rev-vdW-DF2 gives RhF6 adsorbed on silicon-terminated RhSi(011) with the MnP structure (lattice axes b < a < c) and a precoverage of 7.6 I per nm² (lateral cell area: 1.58 nm²) (remark: the layer rearranges into a higher form than its reference, and a lower one may exist) a net Bader charge on the adsorbate of -2.36 e, a work function change on adsorption of 1.00 eV and a highest harmonic wavenumber of the adsorbate of 592 cm-1.